Calculated properties

compound; case; functional; remark; electron barrier (interface that the polarization points away from) [eV]; electron barrier (interface that the polarization points toward) [eV]; hole barrier (interface that the polarization points away from) [eV]; hole barrier (interface that the polarization points toward) [eV]
zero-bias junction of FE Hf0.5Zr0.5O2(001) (Pca2_1) with Ti-terminated TiN(111) on both sides; 8 cation planes thick, ordered alloy, rock-salt TiN strained to fit the film, abrupt single-domain model, polarization counted from cubic fluorite, with La in place of all the outermost cations and 1/2 O removed for each outermost cation at its top interface, polarized away from the top interface; PBEsol with a finer k-mesh on r²SCAN+rVV10 geometries; "the same calculation in HSE06 missed its lab check; the film became distorted at an interface"; 1.60; 0.25; 2.42; 3.77